r2SCAN gives intermetallic MoRh₆Ga in P4/mmm (+2.4% uniaxial strain along [100]) a density of states within about 0.2 eV of the Fermi level of 0.629 states/eV per atom and a uniaxial stress, positive in tension of 7.962 GPa.
SCAN predicts that ZrSiGe₂ in Pmm2 has a density of states within about 0.2 eV of the Fermi level of 0.237 states/eV per atom.
AM05 gives PtZn2Ag2 in Cm a density of states within about 0.2 eV of the Fermi level of 0.235 states/eV per atom.
WC gives LaMn₂GeSi in I4mm (+1.5% biaxial strain in the (001) plane) a density of states within about 0.2 eV of the Fermi level of 0.621 states/eV per atom, a spin polarisation near the Fermi level of -15.37 %, a largest spin moment on one atom of 1.842 μB, a magnetocrystalline anisotropy (positive for an easy axis) of 0.379 meV/atom, a magnetocrystalline anisotropy per volume (positive for an easy axis) of 3.533 MJ/m³ and an orbital moment of the most magnetic element of 0.046 μB.
r2SCAN gives RaSr2PdO5 in Immm (+0.8% uniaxial strain along [010]) a density of states within about 0.2 eV of the Fermi level of 0.222 states/eV per atom, an energy relative to the unstrained cell of 0.489 meV/atom and a uniaxial stress, positive in tension of 1.380 GPa.
r2SCAN-L gives BaAg₂PbSSe₃ in Cm (on the lattice of BaAg2GeSSe3) a density of states within about 0.2 eV of the Fermi level of 0.578 states/eV per atom.
LDA predicts that Mo₂GeSe₆ in C2/m (on the lattice of Mo2PtSe6) has a density of states within about 0.2 eV of the Fermi level of 0.317 states/eV per atom.
PBEsol predicts that K₂N₂Cl in C2/m (+2.25% uniaxial strain along [100]) has a density of states within about 0.2 eV of the Fermi level of 0.544 states/eV per atom, an energy relative to the unstrained cell of 0.705 meV/atom and a uniaxial stress, positive in tension of 0.455 GPa.
LDA gives FeB-type MnB in Pnma (+0.75% biaxial strain in the (010) plane) a density of states within about 0.2 eV of the Fermi level of 0.757 states/eV per atom, a spin polarisation near the Fermi level of 36.36 % and a largest spin moment on one atom of 1.769 μB.
LDA gives intermetallic AgCo₄ in I4/m (+3% biaxial strain in the (001) plane) a density of states within about 0.2 eV of the Fermi level of 1.031 states/eV per atom, a spin polarisation near the Fermi level of -68.69 % and a largest spin moment on one atom of 1.629 μB.
r2SCAN predicts that the hafnium boride Hf₃B₄ in Immm has a density of states within about 0.2 eV of the Fermi level of 0.298 states/eV per atom.
BEEF-vdW predicts that intermetallic Mg₅Hg₃ in Cmmm has a density of states within about 0.2 eV of the Fermi level of 0.336 states/eV per atom.